1. amorphous HfO₂ with 6.7 OH groups/nm², surface Hf atom (bonded to 6 O, and to O of the adsorbate; 3.1 Å below the adsorbate-free surface's top heavy atom) beside intact adsorbed MoO2Cl2, surface coverage 0.84 nm⁻²: r²SCAN ΔSCF on r²SCAN+rVV10 geometries (remark: its lab check passed, but had no case like this; one small patch, and a learned potential made the glass; its calibration, in a metal, may not carry over; less sure for a transition metal in a compound) Hf 4f7/2 core-electron binding energy (CEBE) from the adsorbate-free substrate's vacuum level on a scale anchored to one measured line 21.11 eV